Q: What does v2-sregTM give for Bi at a substitutional site (Bi_Na) in body-centered cubic Na (1 of 32 replaced) (remark: doubtful: the k-mesh, or the interpolation on it, may be too coarse)?
A: The DOS within ~0.4 eV of EF is 0.498 states/eV per atom.

Task: estimate the MACE-MPA-0 (machine-learned potential) result for a neutral B vacancy (V_B) (8-fold site) in ScMoB2 in Amm2 (28 atoms per supercell, pure elements as reference).
Answer: formation enthalpy 1.85 eV

Q: What does HSE give for Zr2MoGe6 in C222?
A: The DOS within ~0.2 eV of EF is 0.222 states/eV per atom.

Q: What does LDA give for RuAsSe in P2_1/c (remark: doubtful: it includes the strain energy of another functional's geometry)?
A: The formation energy per atom is -0.46 eV atom⁻¹.